| formula | symmetry | case | method | remark | result |
|---|---|---|---|---|---|
| Ti4AlN2S | P-6m2 | on the lattice of Ti4AlC2S | HSE12s | - | DOS near EF (about ±0.2 eV) 0.431 states/eV per atom |
| BaPt3Ag2 | P6/mmm | - | PBEsol | - | DOS near EF (about ±0.2 eV) 0.352 states/eV per atom; Hill-averaged shear modulus GH 56.88 GPa; Hill-averaged Young's modulus 149.4 GPa; second-order elastic constant C11 207.4 GPa; second-order elastic constant C12 93.81 GPa; second-order elastic constant C13 86.54 GPa |
| intermetallic SrLaFe | Cmcm | - | HSE06 | doubtful: it relaxed to a cell whose proportions differ from the given one's by over 8% | DOS near EF (about ±0.2 eV) 0.623 states/eV per atom; electron spin polarization in an energy window around EF -1.07 %; maximum local spin moment 3.170 μ_B |
| iron antimonide (FeSb2) | I4/mcm | - | TM | - | DOS near EF (about ±0.2 eV) 0.599 states/eV per atom; electron spin polarization in an energy window around EF -18.98 %; maximum local spin moment 2.285 μ_B |
| lanthanum ruthenium carbide (La2RuC) | Immm | - | r²SCAN | - | DOS near EF (about ±0.2 eV) 0.739 states/eV per atom; mean Fermi speed 4.176 10⁵ m/s; orientationally averaged unscreened plasma frequency 4.003 eV; direction-averaged resistivity scaling figure of merit (ρ0λ) 15.43 10⁻¹⁶ Ω m² |
| strontium titanium carbide (SrTi2C2) | I4/mmm | on the lattice of SrMn2C2 | SCAN | - | DOS near EF (about ±0.2 eV) 0.471 states/eV per atom |
| CaLaRu2Sn2 | P4mm | - | PBEsol | - | DOS near EF (about ±0.2 eV) 0.657 states/eV per atom; Hill-averaged shear modulus GH 32.75 GPa; Hill-averaged Young's modulus 85.15 GPa; second-order elastic constant C11 141.7 GPa; second-order elastic constant C12 62.91 GPa; second-order elastic constant C13 34.87 GPa |
| MgZr6Sn | P-6m2 | - | MS-B86bl | - | DOS near EF (about ±0.2 eV) 0.749 states/eV per atom |
| intermetallic HfPtPdCu | I-4m2 | +0.8% biaxial strain in the (001) plane | AM05 | - | DOS near EF (about ±0.2 eV) 0.363 states/eV per atom; mean Fermi speed 5.561 10⁵ m/s; energy relative to the unstrained structure 1.531 meV/atom; avg. in-plane stress (+ = tension) 2.105 GPa |
| Ag2ScPd2 | C2/m | - | r2SCAN-L | - | DOS near EF (about ±0.2 eV) 0.478 states/eV per atom |
| intermetallic TaRh2Al | P4/mmm | - | PBEsol | - | DOS near EF (about ±0.2 eV) 0.504 states/eV per atom; mean Fermi speed 5.901 10⁵ m/s; Hill-averaged shear modulus GH 117.7 GPa; Hill-averaged Young's modulus 302.9 GPa; second-order elastic constant C11 412.3 GPa; second-order elastic constant C12 127.7 GPa |
| hafnium nitride (Hf4N) | Cmmm | - | MS-PBEl | - | DOS near EF (about ±0.2 eV) 0.456 states/eV per atom |
| zirconium nitride (Zr2N) | I4_1/amd | - | HSE06 | - | DOS near EF (about ±0.2 eV) 0.298 states/eV per atom |
| yttrium nickel mercury germanide (YNiHgGe2) | I-4m2 | +1.5% biaxial strain in the (001) plane | WC | - | DOS near EF (about ±0.2 eV) 0.278 states/eV per atom |
| intermetallic HfPtAg | I4mm | - | HSE06 | - | DOS near EF (about ±0.2 eV) 0.257 states/eV per atom; mean Fermi speed 7.181 10⁵ m/s; Hill-averaged shear modulus GH 68.02 GPa; Hill-averaged Young's modulus 178.4 GPa; second-order elastic constant C11 221.8 GPa; second-order elastic constant C12 163.6 GPa |
| intermetallic Ti2NbCu | Fm-3m | - | HISS+SOC | - | DOS near EF (about ±0.2 eV) 0.755 states/eV per atom; mean Fermi speed 3.316 10⁵ m/s |